Calculated properties

Q: What does r²SCAN give for Sn–Ga–Al–Zn–O glass (22.3 at.% Sn, 9.7 at.% Ga, 2.2 at.% Al, 1.8 at.% Zn and 64.1 at.% O) (remark: a learned potential made the glass)?
A: The ε$_{s}$ is 13.6.

Q: What does r2SCAN+rVV10 give for Si–Mg–B–O glass (15.5 at.% Si, 13.9 at.% Mg, 10.3 at.% B and 60.3 at.% O) (remark: a learned potential made the glass)?
A: The volumetric mass density is 2.513 g/cm^3, the Young's modulus (Y) is 74.9 GPa, the cation coordination number (mean) is 4.11, the average nearest-neighbor bond length is 1.752 Å and the formation energy per atom (E$_{form}$) is -2.86 eV atom⁻¹.

Q: What does r2SCAN with HSE06's shift give for SiTeSe glass (atomic ratio Si:Te:Se = 12:80:8) (remark: a learned potential made the glass)?
A: The n(1550 nm) is 4.262.

Task: estimate the r2SCAN with HSE06's shift result for Zn–Si–Sn–In–O glass (26.5 at.% Zn, 7.7 at.% Si, 5.1 at.% Sn, 3.4 at.% In and 57.3 at.% O) (remark: a learned potential made the glass).
Answer: n(633 nm) 1.917